At the r2SCAN level, monoclinic intermetallic MnRh₂Cu₆ (C2/m, monoclinic) shows a ΔHf of -0.06 eV per atom. At the PET-MAD-S 1.6+D3(BJ) (machine-learned potential) level, C6H6IP (P21/m) (remark: without LO-TO splitting) shows a top zone-centre optical mode of 3169 cm⁻¹. At the PBEsol level, monoclinic Y₃Sc₃AsSe₅ (Cm, monoclinic) shows a V/N of 21.5 Å3/atom. According to PBEsol+DMFT, monoclinic intermetallic MnAu₃Cu (C2/c, monoclinic) has a largest long-lived d-shell local moment in the paramagnetic state of 3.789 μ_B and a largest equal-time local magnetic moment of any d shell of 3.886 μ_B. According to LDA+U, Mg6MnO8 (Fm-3m) has a largest atomic spin magnetic moment of 2.838 μ_B. According to r2SCAN, MgGeO3 (Pnma) (on the lattice of MgSiO3) has a Debye temperature derived from elastic moduli of 888.8 K. According to HSE12s, orthorhombic intermetallic Ni₅Cu₇ (Cmmm, orthorhombic) has a magnetization M of 0.41 μ_B/atom. At the PBEsol+DMFT level, rhombohedral intermetallic Co₃Ga₂In₂ (R3̄m, rhombohedral) shows a largest long-lived d-shell local moment in the paramagnetic state of 0.270 μ_B, a largest equal-time local magnetic moment of any d shell of 1.400 μ_B and a quasiparticle mass renormalisation of 1.518. According to HISS, trigonal intermetallic Co₃CuAg₄ (P3m1, trigonal) has a calculated band gap of 0.00 eV. At the PBEsol level, tetragonal intermetallic FeRh₂Al₃ (P4/mmm, tetragonal) shows a frequency of the lowest Γ-point optical mode (negative values denote imaginary frequencies) of 126.8 cm⁻¹. At the OFR2 level, rhombohedral SnGe₃Si₁₀ (R3m, rhombohedral) shows a calculated band gap of 0.00 eV. According to rSCAN, orthorhombic intermetallic Ni₂In (Cmcm, orthorhombic) has a D(E) averaged from about 0.2 eV below to about 0.2 eV above EF of 0.681 states/eV per atom.